[r²SCAN] Au2Mg3Sc in Pmc21: interband contribution to ε_2 at 3 eV = 9.1, interband contribution to ε_2 at 5 eV = 4.1
[r²SCAN] Al8Mg3Sr3 in Immm: interband contribution to ε_2 at 3 eV = 15, interband contribution to ε_2 at 5 eV = 3.2
[r²SCAN] Be2Pd3Sr in P6/mmm: interband contribution to ε_2 at 3 eV = 7.0, interband contribution to ε_2 at 5 eV = 4.3
[r²SCAN+rVV10] SeSnY2 in R-3m: interband contribution to ε_2 at 0.5 eV = 20, interband contribution to ε_2 at 0.75 eV = 14, interband contribution to ε_2 at 1 eV = 14, interband contribution to ε_2 at 1.25 eV = 14, interband contribution to ε_2 at 1.5 eV = 11, interband contribution to ε_2 at 2 eV = 13